Computed values

SmNiFeGa2 in No. 119 by MACE-MPA-0 (machine-learned potential) (remark: not the ground state) => elastic constant C44 20.55 GPa, Poisson's ratio (Hill average) 0.354, longitudinal speed of sound in a polycrystal 3.687 km/s, transverse speed of sound in a polycrystal 1.752 km/s, elastic Debye temperature 226.6 K
SiSSe in No. 156 by PET-OMat-S+D3(BJ) (machine-learned potential) => elastic constant C44 9.65 GPa
ZrMoN2 in No. 156 by PET-OMat-S (machine-learned potential) => elastic constant C44 156.8 GPa, Poisson's ratio (Hill average) 0.280, longitudinal speed of sound in a polycrystal 7.395 km/s, transverse speed of sound in a polycrystal 4.086 km/s, elastic Debye temperature 604.6 K
manganous chloride in No. 166, lattice fixed to that of CoCl2 by rVV10 => elastic constant C44 10.72 GPa, largest spin moment on one atom 4.324 μB, Poisson's ratio (Hill average) 0.331
indium(II) telluride in No. 194, lattice fixed to that of InSe by PET-OMat-S+D3(BJ) (machine-learned potential) => elastic constant C44 5.69 GPa, Poisson's ratio (Hill average) 0.398
Al2NP in P3m1 by PBEsol => elastic constant C44 47.25 GPa
LiMg2Zn in No. 225, lattice fixed to that of LiMg2Hg by vdW-DF-C09 => elastic constant C44 49.81 GPa, Poisson's ratio (Hill average) 0.159, longitudinal speed of sound in a polycrystal 5.417 km/s, transverse speed of sound in a polycrystal 3.450 km/s, elastic Debye temperature 427.8 K
Sc3In2N5 in No. 166 by MACE-MPA-0+D3(BJ) (machine-learned potential) => elastic constant C44 101.7 GPa, Poisson's ratio (Hill average) 0.245, longitudinal speed of sound in a polycrystal 7.535 km/s, transverse speed of sound in a polycrystal 4.381 km/s, elastic Debye temperature 636.9 K
Cu3Au-type ScPt3 by PBEsol => elastic constant C44 134.2 GPa, Poisson's ratio (Hill average) 0.295, longitudinal speed of sound in a polycrystal 4.698 km/s, transverse speed of sound in a polycrystal 2.534 km/s, elastic Debye temperature 338.3 K
GeSi9 in No. 82 by PET-OMat-S (machine-learned potential) => elastic constant C44 70.95 GPa, Poisson's ratio (Hill average) 0.216, Vickers hardness (empirical estimate) 8.926 GPa, longitudinal speed of sound in a polycrystal 7.909 km/s, transverse speed of sound in a polycrystal 4.758 km/s, elastic Debye temperature 570.7 K
cadmium silicon diarsenide in No. 160 by PET-MAD-S 1.6 (machine-learned potential) => elastic constant C44 25.05 GPa, Poisson's ratio (Hill average) 0.327, longitudinal speed of sound in a polycrystal 4.285 km/s, transverse speed of sound in a polycrystal 2.175 km/s, elastic Debye temperature 248.3 K
Ti4In2BO in No. 164 by MACE-MPA-0 (machine-learned potential) => elastic constant C44 65.84 GPa
half-Heusler lithium zinc phosphide by r2SCAN+D3(BJ) => elastic constant C44 65.22 GPa, Poisson's ratio (Hill average) 0.177, longitudinal speed of sound in a polycrystal 6.362 km/s, transverse speed of sound in a polycrystal 3.986 km/s, elastic Debye temperature 528.6 K
TaZrN2 in No. 187 by PET-OMat-S (machine-learned potential) => elastic constant C44 139.6 GPa, Poisson's ratio (Hill average) 0.236, longitudinal speed of sound in a polycrystal 6.762 km/s, transverse speed of sound in a polycrystal 3.974 km/s, elastic Debye temperature 579.5 K
Lu2Pd2Sn in No. 127 by PET-OMat-S (machine-learned potential) => elastic constant C44 47.48 GPa, Poisson's ratio (Hill average) 0.323, longitudinal speed of sound in a polycrystal 3.616 km/s, transverse speed of sound in a polycrystal 1.851 km/s, elastic Debye temperature 223.4 K
Cd3Zn3S4Se2 in No. 156 by PET-MAD-S 1.6 (machine-learned potential) => elastic constant C44 17.71 GPa